{"formula": "amorphous In-Ga-Zn-O (In:Ga:Zn = 2:1:3)", "case": "O atom (bonded to 1 In and 3 Zn at 1.95 to 2.24 Å), defect-free, quenched sample 7", "xc": "HSE06 on r2SCAN geometries", "remark": "such values missed their lab check; a learned potential made the glass", "quadrupole coupling C_Q of ¹⁷O [MHz]": -2.08}
{"formula": "wurtzite ZnO", "sg": "P63mc", "case": "Ag on Zn's site next to Al on Zn's site, charge +1, spin 1/2, about C1 symmetry, nucleus: Zn with 4 O at 1.96 to 1.98 Å, 3.15 Å from the atom with the most spin", "xc": "HSE06 hybrid DFT", "remark": "the isotropic part lacks core polarization", "principal ⁶⁷Zn hyperfine value (smallest in size) [MHz]": -4.85, "principal ⁶⁷Zn hyperfine value (middle in size) [MHz]": -5.70, "principal ⁶⁷Zn hyperfine value (largest in size) [MHz]": -8.78}
{"formula": "intact Al–O bond near the interface of amorphous Al₂O₃ on a SnO(001) substrate", "case": "0.4 Å into the amorphous Al2O3 from interface 1, total charge 0, reaction: Al-O + HF → Al-F + H-O", "xc": "RPBE", "remark": "one path at one site in one model; the bonds that change differ from those named; an end point may not be fully relaxed; may include a change elsewhere in the stack; the path dips below its start; not checked against measurements", "energy of the initial state relative to the neutral site alone and HF in the gas [eV]": 1.04}
{"formula": "4H-SiC", "sg": "P6₃mc", "case": "complex of Mg substituting for Si and Be substituting for Si (MgSi–BeSi), on the hexagonal site of Si and the hexagonal site of Si, net spin 1 μB at charge -1 and 0 μB at charge -2, in a metastable form at charge -2", "xc": "r2SCAN meta-GGA", "remark": "the spin is unsure; from an extrapolated curve; such barriers missed their lab check, and real ones can be far lower", "classical capture barrier from the configuration-coordinate curves (electron capture at charge -1) [eV]": 2.48}
{"formula": "bare, unpassivated (101̄0) GaN", "case": "C atom (in C8H13Pt; bonded to 3 H and Pt; one of 2 alike) of reacted Pt(MeCp)Me3 (split into C8H13Pt (on Ga and N) and CH3 (on Ga)), coverage 1.01 per nm²", "xc": "r2SCAN+rVV10", "remark": "other products may be lower", "bond length C-H [Å]": 1.09, "bond length C-Pt [Å]": 2.10, "height above the adsorbate-free surface's top heavy atom [Å]": 3.1}
{"formula": "amorphous indium-zinc oxide (5:1 In:Zn)", "case": "In atom (bonded to 5 O; to 4 O without the defect; 3.81 Å from the defect) at an O vacancy (charge +2; the missing O was bonded to 4 In; nearest metals In at 1.8 Å, In at 2.4 Å, In at 2.9 Å, In at 3.0 Å and Zn at 3.2 Å)", "xc": "r2SCAN meta-GGA", "remark": "such values missed their lab check, which had only other elements; a learned potential made the glass", "quadrupole coupling C_Q of ¹¹⁵In [MHz]": 237, "field-gradient asymmetry η": 0.73}
{"formula": "cubic Y₂O₃", "case": "Ge substituting for Y (GeY), on the Y site with 6 O neighbours at a mean 2.28 Å, net spin 0 μB at charge +1 and 1 μB at charge 0", "xc": "HISS", "remark": "one charge is never the lowest (negative U); one vibration describes it poorly; the host also self-traps holes; such values missed their lab check", "emission width at 0 K (hole capture at charge 0) [eV]": 0.46}
{"formula": "w-AlN", "case": "Ag substituting for Al (AgAl), net spin 2 μB at charge 0 and 1 μB at charge -1", "xc": "HISS", "remark": "such values missed their lab check", "relaxation energy (charge 0, from the geometry of charge -1) [eV]": 0.55, "Huang Rhys factor (charge 0, from the geometry of charge -1)": 8.6, "effective phonon energy (charge 0, along the 0/-1 configuration coordinate) [meV]": 51, "relaxation energy (charge -1, from the geometry of charge 0) [eV]": 0.58, "Huang Rhys factor (charge -1, from the geometry of charge 0)": 8.7, "effective phonon energy (charge -1, along the 0/-1 configuration coordinate) [meV]": 54}
{"formula": "Zn diffusion along the coincidence interface of Cu(111) with Ta-terminated WC-type TaN(0001)", "case": "matched at 4:3 surface cells, rotated by 30°, TaN strained by -0.6% and -0.6%", "xc": "r2SCAN meta-GGA", "remark": "this method missed its lab check; an idealized interface; may depend on the cell's width", "activation energy including any defect formation (along [-101]) [eV]": 1.16, "activation energy including any defect formation (along [1-21]) [eV]": 1.16, "activation energy in the easiest direction minus the bulk's [eV]": -0.74, "activation energy in the easiest direction minus the bulk's, plus the segregation energy [eV]": -0.80}
{"formula": "Fe cluster with 3 atoms on Mo(110)", "case": "lowest form found, unreacted with the surface", "xc": "r2SCAN+rVV10", "remark": "this method missed its lab check", "binding energy per atom against isolated adatoms (positive if bound) [eV]": 0.24, "energy to detach one atom as an isolated adatom [eV]": 0.45, "energy per atom relative to the bulk metal [eV]": 0.42, "binding energy per atom against free atoms (positive if bound) [eV]": 4.47}
{"formula": "isolated slab of 4 cation layers cleaved from bulk brookite TiO₂ parallel to (111)", "case": "indexed on a 9.2 × 5.4 × 5.1 Å cell, with 7 H2O taken up on each face per 74 Å² cell", "xc": "r2SCAN+rVV10", "remark": "not checked against measurements; these methods wrongly put other TiO2 phases below rutile", "energy relative to the bulk rutile (P42/mnm) phase and free H2O at 0 K [meV per cation]": -148.2, "energy of the crystal that it was cut from relative to the bulk rutile (P42/mnm) phase [meV per cation]": -15.8}
{"formula": "a single Sb adatom at a close-packed step of Ag(100)", "xc": "transition-state theory on r2SCAN+rVV10", "remark": "this method missed its lab check on barriers; the prefactor is assumed, and may be tenfold off", "rate per path of descending the step by exchange (25 °C) [s⁻¹]": 1300, "rate per path of descending the step by exchange (100 °C) [s⁻¹]": 96000, "rate per path of descending the step by exchange (250 °C) [s⁻¹]": 1.2e+07, "rate per path of descending the step by exchange (400 °C) [s⁻¹]": 1.9e+08}
{"formula": "gaseous Mn(CO)(PH3)", "case": "name: carbonyl(phosphine)manganese", "xc": "ωB97M-V//ωB97X-D3(BJ)", "remark": "not checked against measurements", "adiabatic ionization energy [eV]": 5.27}
{"formula": "added Zr atom in a-Si₃N₄", "case": "charge 0, mean over cells", "xc": "r2SCAN meta-GGA", "remark": "not checked against measurements; a learned potential made the glass; an electronic state is unsure; the guest binds to a flaw of the glass in some cells; a lower path may be missing", "barrier to migrate 10 Å from its lowest site [eV]": 5.41}
{"formula": "near-interface V_O in a HfO₂/SiO₂/Si(001) heterostructure", "case": "0.1 Å into the amorphous SiO2 from interface 3, the second interface of SiO2 with HfO2, at a site bonded to 3 Hf", "xc": "HISS", "remark": "one site in one model; the same calculation in HSE06 missed its lab check", "transition level above valence band of Si (+1/0) [eV]": 0.54}
{"formula": "CH3CH(CH3)CH3 adsorbed on Al-terminated γ-TiAl(110) precovered with 4.4 Al(CH3) per nm²", "case": "1.37 nm² cell", "xc": "RPBE//rev-vdW-DF2", "remark": "the same calculation in rev-vdW-DF2 missed its lab check on clean surfaces", "adsorption energy (negative if bound) [eV]": 0.44, "change in adsorption energy from the clean surface (positive if weaker) [eV]": 0.29}
{"formula": "sinoite (Si₂N₂O)", "case": "Mn substituting for Si (MnSi), charge 0, spin 3/2, about C1 symmetry, nucleus: Si with 1 O at 1.62 Å and 3 N at 1.71 to 1.73 Å, 3.03 Å from the atom with the most spin", "xc": "r2SCAN on HSE06 geometries", "net spin on the atom (in its Voronoi cell) [electrons]": 0.010}
{"formula": "the reaction Ti(CH2)(CH3)Cp2* → Ti(CH3)Cp2* + CH2* on Si-terminated TiSi(210) (axes b < c < a)", "xc": "r2SCAN+rVV10//rev-vdW-DF2", "remark": "the same calculation in rev-vdW-DF2 missed its lab check", "activation barrier from the adsorbed reactant [eV]": 0.86}
{"formula": "gaseous P(tBu)Cl2", "case": "name: (tert-butyl)dichlorophosphine", "xc": "binary-encounter-Bethe (BEB) theory on G0W0 levels//ωB97X-D3(BJ)", "remark": "this method missed its lab check", "peak total electron-impact ionization cross section [Å²]": 22.0}
{"formula": "amorphous indium-gallium oxide (1:1 In:Ga)", "case": "O atom (bonded to 2 In and 1 Ga; 2.61 Å from the defect) at an O vacancy with one H 2.4 Å away (charge -1; as H on metal; the missing O was bonded to 1 In and 2 Ga; the metals nearest to the vacant site are Ga at 1.3 Å, In at 1.9 Å, Ga at 2.2 Å, Ga at 3.6 Å and In at 3.6 Å)", "xc": "HSE06 on r2SCAN geometries", "remark": "such values missed their lab check; a learned potential made the glass; metals trap two of the electrons, and in HSE06 such forms are almost never as stable as charge +1", "quadrupole coupling C_Q of ¹⁷O [MHz]": 3.85}
{"formula": "B3-type GaN with Cr at 8.33% cation-site occupancy", "case": "stress-free, one quasi-random Ga44Cr4N48 cell", "xc": "r2SCAN+rVV10", "remark": "not checked against measurements", "energy relative to the wurtzite phase [meV per formula unit]": 2.2}
{"formula": "monoclinic ZrO₂", "case": "complex of the H interstitial and Sc substituting for Zr (Hᵢ–Sc_Zr), charge +1, spin 1/2, about C1 symmetry, nucleus: O with 3 Zr at 2.06 to 2.17 Å, 2.8 Å from the atom with the most spin", "xc": "r2SCAN on HSE06 geometries", "remark": "a lower, rearranged state exists; in a test radical the isotropic part was over 25% off the all-electron value", "isotropic ¹⁷O hyperfine coupling a [MHz]": -5.94, "axial ¹⁷O hyperfine coupling b (A∥ = a + 2b) [MHz]": -6.45}
{"formula": "pristine monoclinic HfO₂(001)", "case": "surface Hf atom (bonded to 4 O, and to 2 O of the adsorbate; 0.8 Å below the adsorbate-free surface's top heavy atom) beside intact adsorbed CoCp(CO)2, coverage 0.95 per nm²", "xc": "r2SCAN ΔSCF on r2SCAN+rVV10 geometries", "remark": "its lab check passed, but had no case like this; the surface is metastable, as it has a lower form; a bond of the surface opens; less sure, as electrons probably drifted into a level that the hole pulls down; less sure for a transition metal in a compound", "core-level Hf 4f7/2 binding-energy shift (relative to the substrate's own line) [eV]": -0.11, "final-state (screening) part of the Hf 4f7/2 shift (relative to the substrate's own line) [eV]": 0.11}
{"formula": "amorphous InGaZnO4 with 6.9 OH per nm²", "case": "band of the antisymmetric C-H stretch of CH2 bonded to C and O (3 modes per cell) at the reacting site after the step O-H* + Si(OEt)4 → O-Si(OEt)3* + EtOH, 1.2 nm² cell", "xc": "r2SCAN+rVV10", "remark": "not checked against measurements; one small patch, and a learned potential made the glass; the product may have lower forms", "infrared intensity (per cell, field normal to the surface) [km/mol]": 12}
{"formula": "CH₃CHCH₂* scission to CH₂CHCH₂* + H* on Si-terminated PtSi (011) (axis convention b < a < c) precovered by 15.8 Si nm⁻²", "case": "1.58 nm² cell", "xc": "RPBE//rev-vdW-DF2", "remark": "the surface itself rearranges; the layer rearranges into a lower form than its reference; an adsorbed state may be short-lived; the barrier may be too high, as the path starts above the reactants' lowest state; the search may have missed a lower arrangement of the layer", "reverse activation barrier from the separately adsorbed products [eV]": 1.43}
{"formula": "amorphous Ga-Zn oxide (Ga:Zn = 1:1)", "case": "O atom (bonded to 1 Ga and 2 Zn at 1.81 to 1.95 Å), defect-free, quenched sample 4", "xc": "r2SCAN meta-GGA", "remark": "such values missed their lab check; a learned potential made the glass", "quadrupole coupling C_Q of ¹⁷O [MHz]": 4.87, "field-gradient asymmetry η": 0.42}
{"formula": "interstitial O near the interface of amorphous HfO2 on amorphous In2O3", "case": "1.4 Å into the amorphous In2O3 from interface 1, bonded to 2 In + 1 O at charge +2, bonded to 4 In at charge -2", "xc": "HSE06 hybrid DFT", "remark": "one site in one model; the defect moves or rebonds away from this site; its depth differs with its charge", "net spin moment (charge state +2) [μB]": 0.00, "length of the O atom's shortest bond, to O (charge state +2) [Å]": 1.424, "intrinsic atomic orbital (IAO) charge of the O atom (charge state +2) [e]": -0.42}
{"formula": "cleavage of the ring Si-Si bond SiH₂-SiH₂ of SiH₂(SiH₂)₅ by aqueous F⁻ (amorphous silicon cluster model)", "case": "3 further explicit waters, etchant at 1 mol/L, an alternative to the lowest path found, associative path", "xc": "r2SCAN-D4/SMD//B3LYP-D4", "remark": "this method missed its lab check; rough, as a constrained structure stands in for a saddle", "Gibbs energy barrier at 25 °C (largest rise from the reactants or any minimum reached first) [kJ/mol]": 96.4}
{"formula": "ZrSi₂", "sg": "Cmcm", "case": "Ca substituting for Zr (CaZr), rich limits set by the pure elements or spontaneous vacancies, ignoring other compounds", "xc": "RPBE on r2SCAN geometries", "remark": "not checked against measurements", "solution energy (Zr-rich, Ca from bulk Ca) [eV]": 1.59, "solution energy (Si-rich, Ca from bulk Ca) [eV]": -0.07}
{"formula": "transition state of the gas-phase ligand exchange Rh(acac)(cod) + Al(CH3)2Cl → Rh(cod)Cl + Al(acac)(CH3)2", "case": "singlet path, step 2 of 2; acac: acetylacetonate, cod: 1,5-cyclooctadiene", "xc": "ωB97X-D3(BJ)", "magnitude of the imaginary frequency [cm-1]": 104, "total Hirshfeld charge on the first reactant's atoms [e]": 0.25}
{"formula": "SrTiO₃–SrZrO₃ perovskite superlattice with (110) orientation", "case": "3 and 1 cation planes in turn, stress-free, space group P21, pseudocubic axes a ≤ b", "xc": "DFT (PBEsol)", "remark": "not checked against measurements; omits the quantum motion that keeps real SrTiO3 non-polar", "mean polar displacement of Ti along a [Å]": 0.000, "mean polar displacement of Ti along b [Å]": 0.000, "mean polar displacement of Ti along c [Å]": 0.140}
{"formula": "CuCl (110)", "case": "reaction Cu(OH)* → Cu vacancy + Cu(OH)(g) at a top Cu atom (originally bonded to 3 Cl), 1.60 nm² cell", "xc": "RPBE//r2SCAN+rVV10", "remark": "not checked against measurements; the whole slab distorted, so it may not be the real surface", "desorption energy of the etch product [eV]": 1.97}